Computed values

According to DFT-PBEsol, BaCa3Ge4O12 in Pm (-3.6% biaxial strain in the (100) plane) has a longest Ca bond length in the first coordination shell of 2.615 Å and a perpendicular strain ε_⊥ along the (100) normal of 2.276 %.

According to PET-MAD-S 1.6+D3(BJ) (machine-learned potential), Mg2Zn2S3Se in R3m has a mean atomic volume of 21.5 Å³ per atom.